- MnCoPd3Pt3 (space group Pmm2): PW91 DOS within ~0.2 eV of EF 1.118 states/eV per atom, degree of spin polarisation around EF -31.94 %, maximum site-projected spin moment 3.901 Bohr magnetons
- WHfS3Se (space group P3m1): DFT (LDA) (remark: doubtful: it includes the strain energy of another functional's geometry) enthalpy of formation -1.1 eV/atom
- L12 Fe3Pd (space group Pm-3m), no spin: DFT (r2SCAN) DOS within ~0.4 eV of EF 1.789 states/eV per atom
- Ba3HfZr2O9 (space group Cmmm), (001) biaxial strain, ε = +0.5%: PET-OMAD-S (machine-learned potential) strain energy 0.772 meV atom⁻¹, average in-plane stress (σxx + σyy)/2 (tensile > 0) 1.694 GPa
- GaAl3AsSb3 (space group Cm), (100) biaxial strain, ε = +1%: DFT (PBEsol) V/N 28 Å3/atom
- ordered Sn0.25Si0.75O2 (space group C2), (001) biaxial strain, ε = -1%: DFT (PBE) conduction-band effective mass 0.79 mₑ
- ordered As2S1.5Se1.5, nanosheet, cell parameters taken from Sb4S3Se3: HSE06@PBE theoretical energy band gap 1.0 eV
- MgSi2 (space group R-3m), ε_[0001] = +1.6%, uniaxial: CHGNet 0.3.0 (machine-learned potential) strain energy 0.773 meV atom⁻¹, uniaxial stress (+ tensile, − compressive) 0.785 GPa